Simulation summary

Ti3SnSe8, sheet, -2% biaxial strain in its plane / PBE / WF 5.3 eV
tetragonal Li$_6$S$_2$ClI (space group P4/mmm) / PBE (remark: doubtful) / m$_e$* 0.39 m_e